Computed values

With PBEsol, we obtain for Mg-substituted Pbca HfO₂ (antipolar orthorhombic), Mg/(all cations) = 6.25%, compensating O vacancy site fraction = 3.12% (ε_xx = ε_yy = 0% referred to the polar phase's (111) plane, this phase's own lowest-energy orientation, one SQS realization, Hf₃₀Mg₂O₆₂) (remark: not checked against measurements) a shortest pseudocubic lattice parameter of 5.010 Å, an intermediate pseudo-cubic cell parameter of 5.072 Å and a pseudocubic long-axis length of 5.200 Å.
With RPBE on r²SCAN geometries, we obtain for La migration by the vacancy mechanism in Ru2Al3 (space group I4/mmm) (on Ru's site, paired with a vacancy of Ru) (remark: not checked against measurements) an impurity–vacancy binding energy (positive if attractive) of 1.62 eV.
Calculations on the reaction P(SiH3)3(g) + Cl* → P(SiH3)2* + SiH3Cl(g) (exchange with a surface group; the two bonds swap partners) at a surface Si atom on (001)-oriented silicon with a chemisorbed chlorine adlayer (2×1 reconstruction) (periodic cell with a 2.36 nm² cross section) with transition-state theory on HSE06-D3(BJ)//r²SCAN+rVV10 (remark: not checked against measurements) yield a decadic logarithm of the unimolecular rate constant (s⁻¹) for reaction of the adsorbed complex at 800 °C of 3.8 and a decadic logarithm of the unimolecular rate constant (s⁻¹) for reaction of the adsorbed complex at 1000 °C of 4.7.
With RPBE//rev-vdW-DF2, we obtain for OOH adsorbed on Ru(0001) precovered with 1.9 (EtCp) per nm² (1.59 nm² cell) (remark: the same calculation in rev-vdW-DF2 missed its lab check on clean surfaces; an adsorbed state may be short-lived) a reaction energy of formation from gaseous H₂O and gaseous H₂ of 3.56 eV.
Calculations on C on O's site next to Sr on Hf's site in HfO2 (space group Pca21) (charge +1, at a 3-fold site of O, C1 symmetry, local vibrational mode: the highest of 2) with r2SCAN yield a fractional contribution of the defect's carbon atom to the kinetic energy of the mode of 0.63, a normalized kinetic energy distribution (KED) weight in the mode for a neighboring O atom 1.39 Å away from the defect's C of 0.28 and a normalized kinetic energy distribution (KED) weight in the mode for a neighboring O atom 1.42 Å away from the defect's C of 0.09.
With DD-r²SCAN, we obtain for the (Sc_Hf + V_O) complex in ZrHfO₄ (space group Pc) (2Hf+1Zr-coordinated O site (mean 2.11 Å), net spin polarization 1 μB in the 0 charge state and 0 μB in the -1 charge state, -1 state taken in its metastable configuration) a mass-weighted displacement ΔQ between charge states 0 and -1 of 2.33 amu^½ Å and a maximum ionic displacement between the 0 and -1 charge states of 0.12 Å.
With r2SCAN, we obtain for BP (F-43m) with Te on 1.56% of the P sites (6.7×10²⁰ cm⁻³) (periodic array of neutral dopants, at the undoped r2SCAN lattice) (remark: not checked against measurements) a mean linear strain ε_lin if the fixed-cell constraint were released of 0.239 %, a linear lattice dilation per unit dopant density of 3.57 Å³ and a theoretical shift in band-gap energy when only the dopants' lattice strain is included of 0.010 eV.
With r²SCAN+rVV10, we obtain for a C atom (bonded to 3 H and C; one of 2 alike) of intact adsorbed AlMe2(OiPr) on β-Si₃N₄(0001) surface with 6.0 OH and 6.0 NH groups per nm² (adsorbed at a surface density of 0.67 × 10¹⁴ per cm²) (remark: the surface is metastable, as it has a lower form) a bonded C–H distance of 1.09 Å, an interatomic distance between bonded C atoms of 1.52 Å and a z − z(top heavy atom of the adsorbate-free surface) of 2.2 Å.
With r²SCAN+rVV10, we obtain for a surface O atom (bonded to 2 Al, and to Ga of the adsorbate; 0.2 Å below the adsorbate-free surface's top heavy atom) beside reacted GaMe3 (split into C2H6Ga (on O) and CH3 (on Al)) on bare amorphous Al2O3 (coverage 0.90 per nm²) (remark: one small patch, and a learned potential made the glass; other products may be lower) a minimum bond distance r_min(O–Al) of 1.79 Å, a d_max(O–Al) of 1.83 Å and an O(surface)-Ga(adsorbate) bond distance of 1.92 Å.
Calculations on diffusion of the interstitial H along the Σ11 (113)[1-10] symmetric tilt grain boundary in L12 Al3Sc with r2SCAN (remark: not checked against measurements) yield a migration barrier along [11̄0] of 0.65 eV, a migration barrier along [332̄] of 0.88 eV, a migration barrier along the easiest direction, referenced to bulk of 0.49 eV and a migration barrier in the easiest direction minus the bulk's, plus the segregation energy of -0.31 eV.
With rev-vdW-DF2, we obtain for the reaction N2H4* + F* → NH2NH* + HF* on Ir(100) (remark: not checked against measurements) an energy of reaction with all species adsorbed separately of 0.08 eV.
With r2SCAN, we obtain for the Ag_Al defect in wurtzite AlN (space group P6₃mc) (spin state with total moment 3 μB for defect charge +1 and 2 μB for defect charge 0) (remark: such energies were too low in their lab check) a vertical optical emission energy, conduction band to defect, charge +1 before capture of 3.86 eV, a vertical photoionisation energy for electron release from charge state 0 of 4.75 eV, an E_em for hole capture at q = 0 (vertical, if radiative) of 0.16 eV and a vertical valence-band-to-defect transition energy, initial charge +1 of 1.05 eV.
Calculations on the etch step *TaOCl2 + *Cl → TaOCl3(g) (the Ta is an adatom, and takes Cl from the terrace) on Ta(110) with its terrace covered by 0.8 Cl per nm² (lateral cell area of 1.23 nm²) with r²SCAN+rVV10 yield a tantalum-chlorine distance in the transition-state geometry, for the bond that forms of 3.12 Å and an ω_imag at the TS, lower bound on its absolute value of 65 cm-1.
Calculations on the (C_Si + V_Si) complex in 4H-SiC (4H polytype, charge -2, Cs symmetry, local vibrational mode: the 3rd highest of 4 found about its light atoms, mainly a stretch of C-C, in a phonon gap) with r2SCAN (remark: the ground state's spin is unsure; further local modes may be missing) yield a fractional contribution to the mode kinetic energy from one C neighbor 1.69 Å from the defect's C of 0.48, a fractional contribution of the defect's carbon atom to the kinetic energy of the mode of 0.14, a fractional contribution to the mode kinetic energy from one C neighbor 1.67 Å from the defect's C of 0.09 and a fractional contribution to the mode kinetic energy from one C neighbor 1.71 Å from the defect's C of 0.04.
With HSE06, we obtain for the (V_Ge + Hᵢ) complex in quartz-type GeO₂ (charge 0, spin 1/2, about C1 symmetry, nucleus: H with 1 O at 0.97 Å, part of the defect, 2.2 Å from the atom with the most spin) an A_iso(¹H) of 0.34 MHz, a ¹H dipolar hyperfine coupling T (A∥ = a_iso + 2T) of 6.03 MHz and a spin density integrated over the atom's Voronoi cell of -0.001 electrons.
Calculations on the Feᵢ defect in α-Ge (neutral defect with 2 unpaired electrons) with r2SCAN yield a distance between Fe and its 4 nearest Ge neighbours of 2.49 Å and an interatomic distance r between Fe and its 5th–10th closest Ge atoms of 2.87 Å.
With rev-vdW-DF2, we obtain for CH₃Cl on Hf/N-terminated HfN(100) a smallest bond length between Cl of the adsorbate and Hf of the surface of 2.76 Å, a r_max(C–H), adsorbate-internal bonds of 1.10 Å and a C–Cl bond length in the adsorbate of 1.83 Å.
With HSE06, we obtain for vanadium incorporated on the La sublattice in hexagonal La₂O₃ (net magnetization 3 μB (q = -1), 4 μB (q = -2), metastable geometry for q = -1) (remark: it has rearranged away from the named sites; the host also self-traps holes; such energies were too low in their lab check) an E_em for hole capture at q = -2 (vertical, if radiative) of 3.47 eV.
Calculations on an O atom (neighbours Zn at 2.04 Å (which has 4 O), In at 2.11 Å (5 O), In at 2.15 Å (6 O), In at 2.20 Å (5 O)) in amorphous InGaZnO4 of low density (4.75 g/cm³) (defect-free, quenched sample 5, 1 eV broadening, energy scale calibrated to ZnO's measured peak) with r²SCAN with half a core hole (remark: such values missed their lab check; a learned potential made the glass) yield an O K-edge absorption onset at a cross section of 0.25 Mb of 531.54 eV, a spectral centroid E_c of the oxygen K-edge absorption in the range 528 to 548 eV of 538.69 eV, an oxygen K-edge absorption peak energy (1st of 3 peaks) of 534.2 eV, an E_peak (O K-edge XAS, 2nd of 3 peaks) of 536.6 eV and an E_peak (O K-edge absorption, peak 3 of 3) of 539.7 eV.
With RPBE, we obtain for an Hf3≡O• dangling bond near the a-HfO₂/1L WS₂ interface (1.8 Å into the amorphous HfO2 from interface 1, total charge 0, reaction: O-H → bare O + H on a nearby anion) (remark: one path at one site in one model; not checked against measurements) a forward barrier height of 0.78 eV, an energy of the transition state relative to the final state of 1.18 eV and a total-energy change from initial to final state of -0.40 eV.
Calculations on an oxygen vacancy close to the interface between amorphous SiO₂ and (2̄01) β-Ga₂O₃ (1.7 Å from interface 1 on the β-Ga₂O₃ side, 3-fold Ga-coordinated site) with r2SCAN (remark: one site in one model; a metastable level in HSE06; the same calculation in HSE06 missed its lab check) yield a (+1/0) CTL referenced to the VBM of β-Ga₂O₃ of 1.98 eV.
With HSE06, we obtain for V_O–Cl complex near the a-HfO₂/a-SiO₂ interface (5.5 angstroms inside the HfO₂ (amorphous) from interface 1) (remark: one site in one model; a metastable level; includes a wider rearrangement of the stack; this method missed its lab check) a +3/+2 trap level above the valence band edge of amorphous HfO₂ of 1.15 eV.
Calculations on an O atom (bonded to 2 In and 1 Ga; 3.10 Å from the defect) at interstitial H (charge +1; as a hydroxyl; nearest metals Ga at 2.4 Å, Ga at 2.5 Å, Ga at 2.9 Å, Ga at 2.9 Å and In at 3.4 Å) in amorphous In-Ga-Zn oxide (In:Ga:Zn = 2:3:1) with r2SCAN (remark: not checked against measurements; a learned potential made the glass; without the cell's charged background, about 0.2 eV higher per unit of positive charge; with the core hole its sign may differ) yield an initial-state O 1s core-level shift (CLS) from the mean O binding energy in the defect-free film of -0.55 eV and an initial-state chemical shift of the O 1s XPS binding energy from the same atom's defect-free value of -0.21 eV.
With RPBE on rescaled r²SCAN geometries, we obtain for a free-standing (100) slab, 1.07 nm thick, of ScAl₂ (space group Fd3̄m) (11 atomic planes, Al termination top and bottom, 300 K, I ∥ the less conductive in-plane <110> axis) (remark: not checked against measurements) a width-normalized ballistic conductance of 5.09 G₀/nm, a ballistic conductance normalised to cross-sectional area of 0.364 ×10¹⁵ S/m², a ratio of ballistic conductance per cross-sectional area to that of the bulk of 0.683 and a fraction of bulk conductivity at the same constant scattering time of 0.419.
Calculations on an ordered alloy formed by replacing 1 out of every 8 Ga atoms with Si in GaN (space group P6₃mc) (B4 parent lattice, cell formula Ga₇SiN₈, cell symmetry P3m1, total charge 0, tensile axis [0001], uniaxial stress conditions) with r2SCAN yield a strain energy at 12.5% tensile strain of 131.9 meV/atom, a strain energy at 13.1% tensile strain of 142.1 meV/atom, a strain energy at 13.8% tensile strain of 151.8 meV/atom and a strain energy at 15% tensile strain of 170.7 meV/atom.
With r²SCAN + T-matrix, we obtain for the Mo_C defect in diamond (C) (neutral defect with 2 unpaired electrons) (remark: not checked against measurements; leaves out scattering by the defect's spin or reorientation) a lowest phonon scattering resonance frequency (sharp or broad) from phase-shift analysis of 5.5 THz.
Calculations on niobium-doped cubic SrTiO₃ (space group Pm-3m), 6.25% Ti-site substitution, 1.0×10²¹ cm⁻³ (periodic neutral impurities, r2SCAN lattice of the undoped host, spin-orbit coupling neglected) with LAK on r²SCAN geometries (remark: the same calculation in HSE06 missed its lab check; forms that distort the whole host were lower) yield a theoretical bandgap shift of the undoped host with the same number of added electrons and a uniform compensating background of 0.090 eV, an electron optical mass in the jellium-doped pure host at equal carrier density of 0.772 m0 and a bare plasma frequency ω_p of the dopant-free host with equally many electrons in jellium of 1.37 eV.
Calculations on the reaction ZrI* + F* + SiI4(g) → ZrI2* + SiFI3(g) at a top Zr atom (originally bonded to 6 F) on amorphous ZrF4 (1.39 nm² cell) with rev-vdW-DF2//r²SCAN+rVV10 (remark: not checked against measurements; one site of one small amorphous model) yield a ΔE of ligand uptake of 0.29 eV.
With ωB97M-V/SMD//B3LYP-D4, we obtain for the first intermediate in the aqueous cleavage of the Si-N bond of SiF2-NH in the ring SiF2NH(SiH2NH) (a cluster model of silicon nitride) by HF with H3O⁺ (3 further explicit waters, etchant at 1 mol/L, its parts already together, associative path; at this point: adduct) a WBI(Si–N_leaving) of 0.79, a charge of the central Si in Knizia's intrinsic atomic orbital scheme of 1.96 e and a leaving N atom charge (IAO) of -1.18 e.
With r²SCAN on HSE06 geometries, we obtain for the (Be_B + V_N) complex in hexagonal BN (at the measured lattice, charge +1, spin 1/2, about Cs symmetry, nucleus: B with 3 N at 1.43 to 1.48 Å, 2.38 Å from the atom with the most spin, mean of 2 alike) (remark: this charge is never the stable one) a ¹¹B quadrupolar coupling constant C_Q of 3.60 MHz and a spin density integrated over the atom's Voronoi cell of 0.011 electrons.
With HSE06, we obtain for an In vacancy near the interface of HfO₂ on an In-terminated InAs(001) surface (6.7 Å into the InAs from interface 2, the lower cation-terminated (001) face of InAs against HfO2, at a site bonded to 4 As) (remark: one site in one model; one charge is only metastable; the defect moves or rebonds away from this site; a broken-symmetry spin state; this method missed its lab check) a (0/-1) charge transition level above the VBM of InAs of 0.73 eV, a conduction band minimum of InAs minus the (0/-1) charge transition level of -0.49 eV, a 0/-1 trap level above the valence band edge of amorphous HfO₂ of 2.81 eV and an energy from the 0/-1 transition level up to the amorphous HfO₂ CBM of 2.74 eV.
With r2SCAN, we obtain for an H atom (of a hydroxyl; nearest O at 0.968 and 2.20 Å; its O has In at 2.08 Å (which has 4 O), In at 2.31 Å (5 O)) at interstitial H (charge -1; as a hydroxyl; nearest metals In at 2.7 Å, In at 2.8 Å, In at 2.9 Å, In at 3.2 Å and In at 3.7 Å) in amorphous In2O3 (remark: such values missed their lab check, which had only other elements; a learned potential made the glass; metals trap two of the electrons, and in HSE06 such forms are almost never as stable as charge +1) a C_Q(²H) of 0.291 MHz and an asymmetry η_Q of the quadrupole coupling tensor of 0.02.